| Formula | Space group | Theory | Volume per atom [Å^3/atom] |
|---|---|---|---|
| TiNi3 | P63/mmc | DFT (r2SCAN) | 11.4 |
| MgTi4S7 | P-3m1 | r²SCAN+rVV10 | 18.0 |
| LiSi3B2 | Cm | DFT (r2SCAN) | 12.7 |
| ErPd5As | P4/mmm | DFT (r2SCAN) | 16.6 |
| RuOCl2 | Immm | HSE06+D3 | 18.0 |
| TaNb2Sn | P4/mmm | DFT (r2SCAN) | 18.8 |
| Be3CoS4 | I-42m | DFT (r2SCAN) | 15.4 |
| KAu3SnSi2Te6 | R3 | r²SCAN+rVV10 | 32.1 |